{"compound": "rock-salt HfC", "space_group": "Fm-3m", "system": "(001) surface, 16.3 Å film", "method": "DFT-PBEsol", "remark": "doubtful: it includes the strain energy of another functional's geometry", "surface energy per unit area [J m-2]": 1.97, "lab value": "HfC (phase not stated): mean surface energy = 1.825 J/m² (1773 K, multiphase equilibrium)"}
{"compound": "Te", "space_group": "P3_121", "system": "(0001) face, 8.0 Å film", "method": "DFT-PBE", "remark": "doubtful: it includes the strain energy of another functional's geometry", "surface energy per unit area [J m-2]": 0.52}